Simulation summary

r2SCAN predicts that FeBON (P4/nmm) (remark: has imaginary modes) has a most imaginary phonon frequency of -621 cm^-1 and an upper limit of the phonon spectrum of 1168 cm^-1. r2SCAN predicts that ordered GeSe<sub>0.75</sub>S<sub>0.25</sub> (Pmn2<sub>1</sub>) (remark: has imaginary modes) has a most imaginary phonon frequency of -80 cm^-1, an upper limit of the phonon spectrum of 277 cm^-1 and a highest longitudinal-optic mode frequency at the Brillouin zone centre of 256 cm^-1. r²SCAN+rVV10 gives RbAcSnS<sub>4</sub> (P2<sub>1</sub>/m) (remark: has imaginary modes) a most imaginary phonon frequency of -60 cm^-1, an upper limit of the phonon spectrum of 401 cm^-1 and a highest longitudinal-optic mode frequency at the Brillouin zone centre of 401 cm^-1. r²SCAN+rVV10 predicts that BaB<sub>2</sub>Te<sub>2</sub>S<sub>6</sub> (P-1) (remark: has imaginary modes) has a most imaginary phonon frequency of -17 cm^-1, an upper limit of the phonon spectrum of 975 cm^-1 and a highest longitudinal-optic mode frequency at the Brillouin zone centre of 975 cm^-1. r2SCAN predicts that BaFeAsO (P4/nmm) (remark: has imaginary modes) has a most imaginary phonon frequency of -29 cm^-1 and an upper limit of the phonon spectrum of 440 cm^-1. r2SCAN gives BaLaMgSbO<sub>6</sub> (F-43m) (remark: has imaginary modes) a most imaginary phonon frequency of -181 cm^-1 and an upper limit of the phonon spectrum of 763 cm^-1. r2SCAN gives Sr3Zr2O7 (I4/mmm) (remark: has imaginary modes) a most imaginary phonon frequency of -146 cm^-1, an upper limit of the phonon spectrum of 845 cm^-1 and a highest longitudinal-optic mode frequency at the Brillouin zone centre of 745 cm^-1. r2SCAN gives pyrite-type PtO<sub>2</sub> (remark: has imaginary modes) a most imaginary phonon frequency of -97 cm^-1. r²SCAN+U predicts that Ag<sub>2</sub>ZnNiF<sub>6</sub> (P-1) (remark: has imaginary modes) has a most imaginary phonon frequency of -25 cm^-1 and an upper limit of the phonon spectrum of 518 cm^-1. r2SCAN predicts that Ba2GaF8 (P-1) (remark: has imaginary modes) has a most imaginary phonon frequency of -51 cm^-1. r2SCAN predicts that Ba<sub>3</sub>Tm<sub>2</sub>O<sub>5</sub>Cl<sub>2</sub> (I4/mmm) (remark: has imaginary modes) has a most imaginary phonon frequency of -57 cm^-1, an upper limit of the phonon spectrum of 741 cm^-1 and a highest longitudinal-optic mode frequency at the Brillouin zone centre of 741 cm^-1. r2SCAN gives calcium oxyapatite (Ca<sub>10</sub>O(PO<sub>4</sub>)<sub>6</sub>) (remark: has imaginary modes) a most imaginary phonon frequency of -61 cm^-1 and an upper limit of the phonon spectrum of 1137 cm^-1.